4H-CSi, boron-aluminum pair (B_C–Al_Si), 4H polytype, charge -1, spin 1/2, on the hexagonal site of Si and the quasi-cubic site of C, about Cs symmetry, nucleus: C with 4 Si at 1.88 to 1.90 Å, 2.99 Å from the atom with the most spin | PBEsol on HSE06 geometries | ¹³C isotropic hyperfine parameter a_iso: 11.2 MHz | ¹³C anisotropic hyperfine parameter b (A∥ = a + 2b): 4.13 MHz | spin density integrated over the atom's Voronoi cell: 0.040 electrons
amorphous In-Zn oxide (In:Zn = 1:1), Zn atom (bonded to 4 O; 3.09 Å from the defect) at an O vacancy holding one H (charge -1; as H on metal; the missing O was bonded to 1 In and 2 Zn; nearest metals Zn at 1.7 Å, In at 1.9 Å, Zn at 2.0 Å, Zn at 3.1 Å and Zn at 3.4 Å) | r²SCAN (remark: such values missed their lab check; a learned potential made the glass; it may ionize in a larger cell; metals trap two of the electrons, and in HSE06 such forms are almost never as stable as charge +1) | electric quadrupole interaction constant C_Q(⁶⁷Zn): -29.7 MHz | η (EFG): 0.21
diamond-cubic Ge (No. 227), hydrogen-tin pair (Hᵢ–Sn_Ge), at the measured lattice, charge 0, spin 1/2, about C3v symmetry, nucleus: Ge with 4 Ge at 2.45 to 2.46 Å, 9.14 Å from the atom with the most spin, mean of 3 alike | HSE06 (remark: this charge is never the stable one; sensitive to the k-mesh; the isotropic part lacks core polarization) | ⁷³Ge principal hyperfine coupling constant of smallest magnitude: -2.75 MHz | germanium-73 hyperfine tensor eigenvalue with the middle absolute value: -2.80 MHz | ⁷³Ge A-tensor eigenvalue of largest magnitude: -4.03 MHz
HfO₄Zr (No. 7), yttrium-nitrogen pair (Y_Hf–N_O), polar orthorhombic phase, Hf and Zr in alternate (001) planes, charge +3, spin 1/2, on the O site with 2 Hf and 1 Zr at a mean 2.11 Å, about C1 symmetry, nucleus: Y with 7 O at 2.09 to 2.77 Å and 1 N at 2.34 Å, part of the defect, 2.34 Å from the atom with the most spin | DD-PBE0 on HSE06 geometries | spin density integrated over the atom's Voronoi cell: 0.021 electrons
cubic InP (No. 216), Cu_In at the P-core Lomer edge dislocation, Burgers vector 1/2⟨110⟩, line along ⟨110⟩, glide plane (001), core structure: 5/7 ring, one defect per 16.7 Å of line | HSE06 on r2SCAN geometries (remark: not checked against measurements; the crystal between the cell's cores is strongly sheared) | most stable charge state at the dislocation core with the Fermi level at mid-gap: -1 e | most stable charge state in the bulk with the Fermi level at mid-gap: -2 e | bulk defect level (0/-1) above E_v: 0.21 eV | bulk defect level (-1/-2) above E_v: 0.65 eV
clean Cu₂O(111) surface, surface Cu atom (bonded to 2 H and O, and to C of the adsorbate; 0.6 Å below the adsorbate-free surface's top heavy atom) beside reacted AlMe2(OiPr) (split into C4H10AlO (on Cu and O) and CH3 (on O)), coverage 0.81 × 10¹⁴ cm⁻² | r2SCAN+rVV10 (remark: another termination may be more stable; the surface is metastable, as it has a lower form; includes a rearrangement of the slab; other products may be lower) | d_min(Cu–H): 1.85 angstrom | max. Cu-H bond distance: 1.88 angstrom | internuclear distance of the copper-oxygen bond: 1.86 angstrom | Cu–C bond length to the adsorbate: 2.20 angstrom
near-surface diffusion of atomic H into the Mo(110) slab, most weakly bound H adatom at a coverage of 10.7 atoms/nm² (6 per cell), the rest remaining adsorbed, from its most stable surface site to its most stable subsurface site within 2.15 Å of the surface | RPBE on rescaled rev-vdW-DF2 geometries (remark: not checked against measurements; the saddle leads to a state with another adatom moved) | overall energy barrier without zero-point correction: 1.06 eV
α-quartz O₂Si (No. 154), sodium-aluminum pair (Naᵢ–Al_Si), minimum-energy configuration at every charge state | DD-r2SCAN (remark: not checked against measurements) | trace of the relaxation volume tensor for q = +1, E_F at the VBM: 21.9 Å³ | Ω_rel for q = +1 with E_F at the conduction-band minimum: 42.6 Å³
(2×1)-reconstructed Si(100) surface with each dimer atom capped by a single F, etch step (*Si)2(*SiF)SiF + Cl2(g) → (*Si)2SiClF + *SiClF (Cl2 breaking the Si-Si dimer bond), supercell cross-section 1.18 nm² | HSE06-D3(BJ)//r2SCAN+rVV10 (remark: its k-points omit Γ, so the gap may be too wide; the molecule's second half may instead land elsewhere or escape) | theoretical gap between the highest occupied and lowest unoccupied levels of the thin slab with adsorbed products, including surface states: 1.92 eV
clean GaN(10-10) surface, F atom (bonded to C; F-C 1.36 Å; one of 2 alike) of intact adsorbed hexafluorobutadiene, coverage 1.01 × 10¹⁴ cm⁻² | HSE06 ΔSCF on r2SCAN+rVV10 geometries (remark: its lab check passed, but had no case like this) | E_B(F 1s) (adsorbate-free surface E_vac = 0, calibrated to one experimental line): 690.53 eV
[Ge(C₆H₄O₂)(H₂O)](aq), trigonal pyramidal, singlet, ligand bound by 2 phenolic O; ligand, in any protonation state: catecholate | ωB97M-V/SMD//B3LYP-D4 with no outer waters | IAO charge on Ge: 0.92 e | intrinsic atomic orbital (IAO) charge of the catecholato ligand: -1.10 e | IAO charge on the water ligand: 0.18 e | maximum hydrogen IAO charge: 0.436 e
indium gallium oxide (amorphous, 1 In per 2 Ga), O atom (bonded to 1 In and 2 Ga; 3.03 Å from the defect) at an O vacancy (charge +2; the missing O was bonded to 3 Ga; nearest metals Ga at 2.1 Å, Ga at 2.4 Å, Ga at 2.5 Å, In at 3.2 Å and Ga at 3.3 Å) | LAK on r2SCAN geometries (remark: such values missed their lab check; a learned potential made the glass) | ¹⁷O QCC (C_Q): 5.29 MHz
monoclinic P21/c HfO₂ with 6.25% cation-site Sc doping and 1.56% of O sites vacant for charge compensation, polar-phase (111) in-plane lattice, ε_∥ = +2%, this phase in its lowest-energy epitaxial orientation, single quasirandom Hf₃₀Sc₂O₆₃ supercell | r²SCAN (remark: not checked against measurements) | energy difference from the polar Pca2_1 film, E − E_film(Pca2_1): -16.0 meV per formula unit
β-Si₃N₄(0001) functionalized with 6.0 NH₂ and 6.0 NH per square nanometer, reaction N-Ta(NtBu)(NEt2)2* + N2H4 → N-Ta(NtBu)(NEt2)(NHNH2)* + HNEt2 (co-reactant's ligand exchange; following N-H* + Ta(NtBu)(NEt2)3 → N-Ta(NtBu)(NEt2)2* + HNEt2; the grafted Ta is bonded to one NH of the surface), slab area 1.50 nm² per cell | HSE06-D3(BJ)//r2SCAN+rVV10 (remark: r2SCAN+rVV10 missed its lab check on barriers; a higher saddle may lie on the way) | E(TS) − E(adsorbed reactants): 1.06 eV | E_TS relative to the separated reactants: 0.57 eV | reverse activation barrier E_a,r with respect to the adsorbed products: 0.47 eV
monoclinic Ga₂O₃, oxygen-titanium pair (Oᵢ–Ti_Ga), charge 0, spin 1/2, on the Ga site with 6 O at a mean 2.00 Å, about C1 symmetry, nucleus: Ti with 7 O at 1.92 to 2.22 Å, part of the defect, 1.93 Å from the atom with the most spin | HSE06 (remark: not checked against measurements; this charge is never the stable one) | C_Q(⁴⁷Ti): 26.8 MHz | quadrupole asymmetry parameter: 0.73
monoclinic HfO₂(001) hydroxylated to 7.6 bridged OH groups/nm², O atom (bonded to H and C, and to Hf of the surface; donating an H bond to O) of intact adsorbed iPrOH, coverage 0.95 × 10¹⁴ cm⁻² | r2SCAN ΔSCF on r2SCAN+rVV10 geometries (remark: its lab check passed, but had no case like this) | E_B(O 1s) (adsorbate-free surface E_vac = 0, calibrated to one experimental line): 538.34 eV | ΔBE(O 1s) vs. the substrate peak: 3.04 eV | initial-state part of BE(O 1s) − BE(substrate O 1s): 1.78 eV | final-state contribution to the O 1s core-level shift relative to the substrate peak: 1.26 eV